Computed values

Task: estimate the PBEsol result for KYIn2I2Cl4 [P1] (remark: doubtful: the cell and its end members may not have kept one structure).
Answer: energy of mixing from KYIn2Cl6 and KYIn2I6 in the R3 structure 4.424 meV/atom